Calculated properties

When IrPSe (110) (space group P2_13, no. 198) is calculated with r2SCAN+rVV10, the γ_surf is 2.1 J/m². We ran DFT (r2SCAN) on ScTi2B6 (10-13) (space group P6/mmm, no. 191) and found that its γ_surf is 3.0 J/m². When BaSbO3 (0001) (space group R-3, no. 148) is calculated with DFT (r2SCAN), the γ_surf is 0.3 J/m². When ScSi (211) (space group Pnma, no. 62) is calculated with DFT (r2SCAN), the γ_surf is 1.4 J/m². We ran r2SCAN+rVV10 on the (101) surface of KBa3AgHgBi2 (space group Pmm2) and found that its γ_surf is 0.5 J/m². When Be2GeSiN4 (112) (space group I-4, no. 82) is calculated with DFT (r2SCAN) (remark: may be polar), the γ_surf is 3.2 J/m². We ran r2SCAN+rVV10 on Li2ZnTe2 (100) (space group Fdd2, no. 43) and found that its γ_surf is 0.4 J/m². When BaRe2Si2 (111) (space group Fddd, no. 70) is calculated with DFT (r2SCAN), the γ_surf is 0.9 J/m². We ran DFT (r2SCAN) on the (010) surface of CoNiBe2 (space group Pmc21) and found that its γ_surf is 2.6 J/m². We ran DFT (r2SCAN) on AgGa3 (11-26) (space group R-3m, no. 166) (remark: perhaps lowered by a distortion) and found that its γ_surf is 0.6 J/m². We ran r2SCAN+rVV10 on Cd4InGaAs2S4 (910) (space group Cm, no. 8) and found that its γ_surf is 0.6 J/m². When Li3Ag2Zn4 (01-11) (space group P-3m1, no. 164) is calculated with DFT (r2SCAN), the γ_surf is 0.9 J/m². When spinel MnRh2O4 (311) is calculated with r2SCAN+U, the γ_surf is 1.7 J/m². We ran DFT (r2SCAN) on Ta9Ir8AuIn2Sn7 (001) (space group I-4m2, no. 119) (remark: may be polar) and found that its γ_surf is 1.9 J/m². We ran r2SCAN+rVV10 on Cs3AsTe3 (310) (space group P2_13, no. 198) (remark: perhaps lowered by a distortion) and found that its γ_surf is 0.2 J/m². When rutile SnO2 (310) is calculated with DFT (r2SCAN), the γ_surf is 1.6 J/m². When Sc6Os6Ge3SiB2 (11-22) (space group P-6, no. 174) is calculated with DFT (r2SCAN), the γ_surf is 2.2 J/m². We ran DFT (r2SCAN) on Cs4K2Ti2O7 (10-1) (space group P2_1/c, no. 14) and found that its γ_surf is 0.3 J/m². When Y2InB2 (10-11) (space group P-6m2, no. 187) is calculated with DFT (r2SCAN), the γ_surf is 1.1 J/m². We ran DFT (r2SCAN) on the (101) surface of Rb3Au3Zn4 (space group P21/m) (remark: perhaps lowered by a distortion) and found that its γ_surf is 0.4 J/m². When BiScTe2 (01-18) (space group R-3m, no. 166) is calculated with DFT (r2SCAN) (remark: perhaps lowered by a distortion), the γ_surf is 0.0 J/m². We ran DFT (r2SCAN) on Mn2NiBe (100) (space group P4/nmm, no. 129) and found that its γ_surf is 2.0 J/m². We ran DFT (r2SCAN) on K2ZnSiS4 (001) (space group C2/c, no. 15) and found that its γ_surf is 0.2 J/m². When Ba2Sn (11-23) (space group P6_3/mmc, no. 194) is calculated with DFT (r2SCAN), the γ_surf is 0.5 J/m².